formula  space group  system  theory  result  measured
Tl2ZnTe4  I-42d  -  r2SCAN+rVV10  density 6.87 g/cm3; E_hull (compound itself excluded from the hull) 52 meV atom⁻¹; cohesion energy 2.60 eV/atom; Fermi-level density of states 0.08 per eV per atom  -
germanium monosulfide  R3m  -  r2SCAN+rVV10  enthalpy of formation -0.2 eV/atom  GeS (Pnma): formation enthalpy -69 kJ/mol (298 K)
GaVF4  C2/m  -  DFT (r2SCAN)  density 4.16 g/cm3; E_hull (compound itself excluded from the hull) 140 meV atom⁻¹; cohesion energy 4.53 eV/atom  -
GdWB4  Cmmm  -  DFT-PBE  enthalpy of formation -0.6 eV/atom  -
Li9Fe5F20  C2  -  r2SCAN+U  density 3.20 g/cm3; E_hull (compound itself excluded from the hull) 51 meV atom⁻¹  -
AsBrCl4  P-43m  -  rev-vdW-DF2  atomic volume 34 Å³ per atom  -
SrGdCoO4  I4mm  -  r2SCAN+U  net spin moment 0.0 Bohr magnetons per atom  -
RuOClF2  P4_2/mnm  -  r2SCAN+rVV10  net spin moment 0.0 Bohr magnetons per atom  -
potassium iodate  R3c  -  hybrid DFT (HSE06)  calculated VBM–CBM gap 4.1 eV  KIO3 (P1): optical gap 4.02 eV (single crystal, 298 K, optical absorption edge)
Be2MnO3  Cc  -  r2SCAN+U+rVV10  density 3.88 g/cm3; E_hull (compound itself excluded from the hull) 89 meV atom⁻¹  -
Cs3Au3Sb2  Cmcm  -  DFT (r2SCAN)  atomic volume 41 Å³ per atom  -
Rb2CrF4  P2_1/c  -  r2SCAN+U  enthalpy of formation -2.9 eV/atom  -
TmRhIn  P-62m  -  DFT-PBE  shear modulus 30.3 GPa; Young's modulus 83 GPa  -
YCo3Ni2  P6/mmm  double counting: fixed, kelvin: 600  PBEsol+DMFT at 600 K with a fixed double counting, paramagnetic  E_g (DMFT, paramagnetic) 0.0 eV; mass enhancement m*/m from DFT+DMFT 2.1; electronic specific heat coefficient γ per formula unit from dynamical mean-field theory 77.9 mJ/(mol K²); largest persistent on-site moment along one axis in the paramagnetic DMFT solution 0.7 μ_B; highest DMFT-calculated instantaneous local moment along the quantization axis 1.59 μ_B  -
InGaSeS2  Cmc2_1  -  r2SCAN+rVV10  enthalpy of formation -0.8 eV/atom  -
CsCuWSe4  I-4  -  r2SCAN+rVV10  net spin moment 0.0 Bohr magnetons per atom  -